Simulation summary

formula & symmetry & system & theory & result \\
\hline
luzonite-type Ga$_{0.75}$Al$_{0.25}$As & - & Y atom occupying an Al lattice site (YAl), alloy with ordered site occupancies & DFT (r2SCAN) & QTAIM charge of the Y atom with the defect in the 0 charge state 1.80 e \\
triclinic ordered GeSe$_{0.75}$S$_{0.25}$ & P-1 & Y atom occupying a Ge lattice site (YGe), chemically ordered alloy, 2i lattice site, coordination shell of 1 S and 2 Se with mean radius 2.53 Å & r2SCAN+rVV10 & QTAIM charge of the Y atom with the defect in the +1 charge state 1.95 e \\